r²SCAN+rVV10 gives polar orthorhombic (Pca21) ZrO2 with Ni on 6.25% of the cation sites and compensating vacancies on 3.12% of the O sites (stress-free, one quasi-random Zr30Ni2O62 cell) a V/N_cation of 33.80 Å³, an avg. polar displacement of anions vs. ideal fluorite lattice sites of 0.232 Å and a net spin moment per supercell from a spin-parallel start of 4 Bohr magnetons. PBEsol gives the band of the Si-O stretch of O bonded to Hf and Si (mixed with the skeletal bend at Si bonded to three C and O; bend of OH bonded to two Hf; one mode per cell) at the reacting site after the step O-H* + SiMe3Cl → O-SiMe3* + HCl on (-111) facet of monoclinic HfO2 hydroxylated to 2.3 terminal and 2.3 bridging OH sites per nm² (1.3 nm² cell) (remark: such values missed their lab check in r2SCAN+rVV10; the product may have lower forms) a harmonic vibrational frequency of 925 cm^-1. ωB97X-D3(BJ) gives gaseous SbF2Cl⁻ (doublet, anion of: chlorodifluoroantimony) a Hirshfeld partial charge on antimony of 0.22 e, a minimum Hirshfeld charge on a single F atom of -0.40 e, a most positive Hirshfeld charge on a single F atom of -0.30 e, a Hirshfeld partial charge on chlorine of -0.52 e, an integrated spin density on the Sb atom (Hirshfeld partitioning) of 0.85 and a Hirshfeld spin on each F of 0.05. harmonic transition-state theory on rev-vdW-DF2 gives the decomposition of surface-bound C2H4 to surface-bound CH2CH and H on Ir(111) with 3.9 coadsorbed CH3C per nm² (1.03 nm² cell) (remark: this method missed its lab check on clean surfaces' barriers; any barrier to entering the layer is left out) a log10 of the reactive uptake coefficient at 300 °C, excluding site blocking by the layer of 0.0. HSE06-D3//r²SCAN+rVV10 gives HfCl4 adsorbed on H-terminated diamond(111) (one H per surface C) (coverage 1.14 per nm², intact) (remark: not checked against measurements) an adsorption energy (negative if bound) of -0.51 eV. transition-state theory on optB88-vdW//r²SCAN+rVV10 predicts that bis(tert-butylimido)bis(dimethylamido)molybdenum adsorbed on a full inhibitor layer of acetylacetone (enol) (bound by Hacac → C5H7O2* + ½ H2; 3.3 per nm²) on bare (110) face of molybdenum (1.54 nm² cell) (remark: not checked against measurements; with estimated vibrations) has a log10 of the molecular desorption rate constant in s⁻¹ at 150 °C of 9.2, a log10 of the molecular desorption rate constant in s⁻¹ at 250 °C of 11.3 and a log10 of the molecular desorption rate constant in s⁻¹ at 350 °C of 12.6. optB88-vdW//rev-vdW-DF2 gives the reaction Mo(N(CH3)2)* → Mo(CH3NCH2)* + H* on Mo/N-terminated β-Mo2N(001) (remark: the same calculation in rev-vdW-DF2 missed its lab check; the barrier may be too low, as DFT didn't follow the whole path) an Ea from the adsorbed reactant of 0.96 eV. r²SCAN-D4//ωB97X-D3(BJ) predicts that gaseous TaO(NH2) (name: amidooxotantalum) has a ΔE_elec(triplet − singlet) of 0.22 eV. HSE06 gives ScAg2 (I4/mmm, no. 139) (r2SCAN structure) a mean Fermi velocity vF of 7.83 ×10⁵ m/s. r²SCAN+rVV10 gives Al0.67Sc0.33N:Ca,O (layered hexagonal, planarity enforced, Ca = 8.33% of cations, O = 8.33% of anions) (stress-free, one quasi-random Al28Sc16Ca4N44O4 cell) an average Bader charge of Al of 2.50 e, an average Bader charge of Sc of 1.89 e, an average Bader charge of Ca of 1.43 e, an average Bader charge of N of -2.27 e and an average Bader charge of O of -1.56 e. r²SCAN+rVV10 gives the 8-formula-unit anatase TiO2 cell containing 2 Ca_Ti and 2 oxygen vacancies (V_O) (lowest arrangement found, stress-free, space group P-1) (remark: not checked against measurements; the anatase cell is probably only metastable; the anatase cell is partly reconstructed) a mean Ti–X distance (X = bonded atom) of 1.869 Å, a Ti effective coordination number of 4.4, a mean Ca–X distance (X = bonded atom) of 2.306 Å and a Ca effective coordination number of 5.9. PBEsol + Boltzmann transport with a constant mean free path predicts that LaSn (Cmcm, no. 63) (r2SCAN structure, axes c < a < b) (remark: not checked against measurements) has a three-axis average of the transverse orbital MR at a field-mean free path product of 100 T nm of 1.2 %, a three-axis average of the transverse orbital MR at a field-mean free path product of 1000 T nm of 41 %, an orbital LMR at B × MFP = 100 T nm (mean of three axes) of 0.56 % and an orbital LMR at B × MFP = 1000 T nm (mean of three axes) of 24 %. r²SCAN on r²SCAN+rVV10 geometries gives a Ga atom (bonded to 3 C) of gaseous triisopropylgallium (Ga(iPr)3) (isolated molecule) a ground-state q_Bader(Ga) of 1.19 e and a Bader charge of Ga with the core hole (hole charge included) of 1.41 e. r2SCAN predicts that an O atom (bonded to 2 In and 1 Zn; 2.85 Å from the defect) at interstitial H (charge -1; as a hydroxyl; nearest metals In at 2.5 Å, In at 2.5 Å, In at 2.7 Å, Zn at 2.8 Å and Zn at 2.8 Å) in amorphous InGaZnO4 quenched at 3 K/ps (remark: not checked against measurements; a learned potential made the glass; it may ionize in a larger cell; metals trap two of the electrons, and in HSE06 such forms are almost never as stable as charge +1; includes a lasting rearrangement of the glass; without the cell's charged background, about 0.2 eV higher per unit of positive charge; with the core hole its sign may differ) has an initial-state O 1s binding energy relative to the average for oxygen in the defect-free film of -0.58 eV and an initial-state O 1s core-level binding energy shift relative to the same atom in the defect-free structure of -0.34 eV. r²SCAN+rVV10 gives a freestanding (01-12)-oriented α-Ga2O3 (corundum structure, R-3c) film 8 cation layers thick (indexed on a 5.0 × 5.0 × 13.4 Å cell, with 3 H2O taken up on each face per 27 Å² cell) (remark: not checked against measurements) a Bader charge averaged over surface H2O species that bind no cation of 0.00 e. ωB97X-D3(BJ) gives gaseous RuO2(SiH3O)2 a μ_tot of 1.76 D. HSE06 predicts that Mn on Si's site in GeSi3 (P-4m2) (an ordered alloy, on the 2g site with 2 Si + 2 Ge neighbours at a mean 2.38 Å) (remark: this method missed its lab check) has a highest stable defect charge state of 1 e and a lower limit of the stable charge states of -1 e. r²SCAN+rVV10 predicts that one HCl molecule in CH2-bridged OSG (SiCOH) with CH2 at 25% of the bridging sites (modeled as Si32C16O48H32) (at one cell's lowest site, centred 2.56 Å from the nearest atom of the undisturbed glass, closest contact H to O 1.74 Å) (remark: not checked against measurements; the glass is a bond-switching model) has an incorporation energy relative to the isolated gas species (negative if bound) of -0.48 eV and a zero-point energy (ZPE) contribution to the energy of solution of 0.05 eV. r2SCAN predicts that O_i defect in amorphous In-Ga oxide, cation ratio In:Ga = 2:1 (charge -2, as an oxide ion, with O bonded to Ga at 1.83 Å, Ga at 1.91 Å, In at 2.16 Å) (remark: a learned potential made the glass) has a highest harmonic wavenumber of the defect with the host atoms frozen of 621 cm^-1 and a Bader charge on that O atom of -1.32 e. HSE06-D3(BJ)//r²SCAN+rVV10 predicts that the reaction C3H8(g) → CH(CH3)2* + H* (dissociative adsorption; CH(CH3)2 goes to the Si atom and H to the C atom) at an atom of a step's edge and the lower terrace's nearest (bare Si and bare C) on 4H-SiC(000-1) with single-bilayer steps and hydrogen passivation everywhere but the reaction site (2.62 nm² cell) (remark: not checked against measurements) has an adsorption energy of the reactant before it reacts (negative values mean binding) of -0.43 eV and an energy of the product relative to the separated reactants of -2.85 eV. HSE06 + Boltzmann transport with a constant relaxation time predicts that MgCu4Sn (F-43m) (r2SCAN structure) (remark: the same calculation in r2SCAN missed its lab check on Hall coefficients for a constant mean free path; the mean Hall coefficient's sign depends on the scattering that is assumed) has an ordinary RH at 295 K (low-field limit, negative if electron-like) of -2.74 ×10⁻¹⁰ m³/C. scalar-relativistic PBE0 gives the isolated neutral Sn–Pt diatomic system (lowest electronic state found, head-on collision, by centre-of-mass energy) (remark: not checked against measurements; lacks spin-orbit coupling, which matters here) a r_min(E = 1 eV) of 1.881 Å, a r_min(E = 3 eV) of 1.826 Å, a r_min(E = 10 eV) of 1.696 Å, a r_min(E = 30 eV) of 1.513 Å, a r_min(E = 100 eV) of 1.259 Å and a r_min(E = 300 eV) of 1.009 Å. transition-state theory on optB88-vdW//r²SCAN+rVV10 predicts that the reaction Mo(CO)6 → Mo(CO)5* + CO at a full inhibitor layer of HCOOH (bound by HCOOH + OH* → CHO2* + H2O; 4.1 per nm²), less one molecule per cell, on amorphous SiO2 surface with an OH density of 4.1 nm⁻² (1.45 nm² cell, gas at 10 Pa) (remark: not checked against measurements; one patch of a glass that a learned potential made; the slab has a lower form; with estimated vibrations) has a lg(r_net / s⁻¹) per site, competing pathways excluded, T = 150 °C of -10.6, a lg(r_net / s⁻¹) per site, competing pathways excluded, T = 250 °C of -8.5 and a lg(r_net / s⁻¹) per site, competing pathways excluded, T = 350 °C of -7.1. PW6B95-D3(BJ)//ωB97X-D3(BJ) predicts that the metathesis reaction Co(CH2CHCH2)(CO)3 + Zn(C2H5)2 → Co(C2H5)(CO)3 + Zn(CH2CHCH2)(C2H5) in the gas phase (remark: not checked against measurements; the saddle lies below the separated products) has a ΔH‡(298 K) relative to separated reactants on the singlet surface of 48.0 kJ/mol. r²SCAN+rVV10 on rescaled rev-vdW-DF2 geometries predicts that outdiffusion of hydrogen at the CoSi2(111) surface with Si termination (2.0 H atoms/nm², from its most stable site 2.58 to 5.16 Å deep to that up to 2.58 Å deep) (remark: not checked against measurements; the thin clean slab is slightly more stable with its upper planes slid) has an overall classical barrier height (ZPE excluded) of 0.21 eV. r²SCAN+SOC + Boltzmann transport with a constant relaxation time predicts that SrAu3In3 (Pmmn) (r2SCAN structure, axes a < b < c) (remark: the same calculation in r2SCAN missed its lab check on Hall coefficients for a constant mean free path; a component's sign depends on the scattering that is assumed) has an ordinary RH (B ∥ a, B → 0, 295 K) of 4.80 ×10⁻¹⁰ m³/C, a normal Hall coefficient at 295 K (low field along b, negative for n-type conduction) of 1.11 ×10⁻¹⁰ m³/C, a low-field ordinary Hall coeff. (295 K, B ∥ c, n-type negative) of -0.481 ×10⁻¹⁰ m³/C and an ordinary Hall coefficient R0 in the weak-field limit at 295 K, averaged over directions (negative for electron-like carriers) of 1.81 ×10⁻¹⁰ m³/C. rev-vdW-DF2//r²SCAN+rVV10 gives Si(100) slab with F surface coverage of 16.9 atoms per square nanometre, built from the bare p(2×2) surface with buckled dimers (1.18 nm² cell) (remark: a rebuilt layer, which a real surface needn't reach; r2SCAN+rVV10 missed its lab check on level shifts) a vacuum potential energy step change from the unmodified surface, relative to the deep-slab potential of 1.29 eV. HSE06 on r²SCAN+rVV10 geometries predicts that wz-GaN:Zn,Ti with 25% Zn and 25% Ti as percentages of all cation sites (stress-free, one quasi-random Ga24Zn12Ti12N48 cell, lowest unconstrained path found for polarization reversal in 48 formula units) (remark: not checked against measurements) has an activation barrier for ferroelectric switching of 82.8 meV per formula unit. LAK on r²SCAN geometries predicts that a Ga atom (bonded to 4 O; 3.71 Å from the defect) (the higher in coupling of 2 such) at interstitial H (charge -1; as H on metal; nearest metals In at 1.9 Å, In at 1.9 Å, Zn at 3.0 Å, Ga at 3.3 Å and In at 3.4 Å) in a-In–Ga–Zn–O with cation ratio In:Ga:Zn = 2:2:1 (remark: such values missed their lab check; a learned potential made the glass; usually not the lowest form at this charge) has a ⁷¹Ga NMR quadrupolar coupling parameter C_Q of -10.5 MHz. r²SCAN+rVV10 gives wurtzite Al0.67Sc0.33N with La on 16.7% of the cation sites ((0001) film at -2% biaxial strain, one quasi-random Al24Sc16La8N48 cell) a V/N_cation of 25.62 Å³, a ratio of lattice constants c/a of 1.576, a mean u parameter of 0.3899 and an average in-plane stress (positive = tensile, negative = compressive) of -4.2 GPa. r²SCAN+rVV10 gives the reaction O-H* + MoCl5 → O-MoCl4* + HCl at a full inhibitor layer of acetylacetone (enol) (bound by Hacac + OH* → C5H7O2* + H2O; 3.1 per nm²), less one molecule per cell, on amorphous Ta2O5 surface with an OH density of 4.7 nm⁻² (1.27 nm² cell) (remark: not checked against measurements; one patch of a glass that a learned potential made; the slab has a lower form) a TS energy relative to separated reactants of -0.77 eV, an energy barrier with respect to the adsorbed state of 0.66 eV, a change in transition-state energy due to the inhibitor (inhibited − uninhibited, most favorable site on each) of 1.38 eV, a ΔE_rxn (separated reactants → adsorbed products) of -1.68 eV and a ΔE_rxn (separated reactants → separated products) of -1.33 eV. r2SCAN predicts that a Ga atom (bonded to 4 O; 2.65 Å from the defect) at interstitial H (charge +1; as a hydroxyl; nearest metals In at 2.5 Å, Ga at 2.7 Å, In at 2.7 Å, In at 2.8 Å and In at 3.1 Å) in a-In–Ga–Zn–O with cation ratio In:Ga:Zn = 2:1:1 (remark: not checked against measurements; a learned potential made the glass; without the cell's charged background, about 0.2 eV higher per unit of positive charge; with the core hole its sign may differ) has an initial-state Ga 1s binding energy relative to the average for gallium in the defect-free film of 0.03 eV and an initial-state Ga 1s core-level binding energy shift relative to the same atom in the defect-free structure of 0.17 eV.